Simulation summary

* t-ZrO₂ (112) slab in vacuum (P42/nmc, 8 cation layers), reference cell for hkl: 3.6 × 3.6 × 5.2 Å, adsorbate loading per face: 1 HCl per 37 Å²: one-shot HSE06 on r²SCAN+rVV10 orbitals and geometries (remark: not checked against measurements; it may have no barrier to the lower form; sensitive to the arrangement of H; only metastable; the k-mesh can miss a band edge) higher of the two faces' vacuum levels minus the valence band edge energy 9.06 eV, IE (lower-E_vac face) 8.81 eV, depth of the conduction band minimum below the higher of the two surface vacuum levels 3.52 eV, EEA on the low-vacuum-level side of the slab 3.28 eV, computed band gap (counting any surface states) 5.54 eV
* t-HfO₂ (110) slab in vacuum (P42/nmc, 2 cation layers), indices in the a, b, c = 3.6, 3.6, 5.2 Å setting, adsorbate-free, no symmetry breaking allowed: one-shot HSE06 on r²SCAN+rVV10 orbitals and geometries (remark: not checked against measurements; keeps its phase only while its symmetry is held; the k-mesh can miss a band edge) mean IE of the two faces 6.89 eV, electron affinity averaged over both surfaces 3.62 eV, computed band gap (counting any surface states) 3.27 eV
* unsupported 6-cation-layer (100) slab cleaved from ferroelectric o-Hf₀.₅Zr₀.₅O₂ (Pca21), polar axis c, Hf and Zr in alternate planes, with 1 × (3 O replaced by 2 N) on each face per 26 Å² cell: one-shot HSE06 on r²SCAN+rVV10 orbitals and geometries (remark: not checked against measurements; the k-mesh can miss a band edge) ionization energy at the positive polar face 6.87 eV, IP (P⁻ surface) 7.13 eV, electron affinity E_vac − EC on the side with positive bound polarization charge 2.91 eV, electron affinity (EA) on the face with negative polarisation charge 3.17 eV, computed band gap (counting any surface states) 3.96 eV